Calculated properties

According to r²SCAN, N on B's site next to N on B's site in h-BN [P63/mmc] (at the measured lattice, charge 0) has a mean QTAIM charge q(B) of 4 atoms 3.3 Å from the centre of the defect of 2.21 e, a QTAIM charge of a single N atom 3.3 Å away from the defect centre of -2.21 e and a mean QTAIM charge q(B) of 2 atoms 3.7 Å from the centre of the defect of 2.21 e.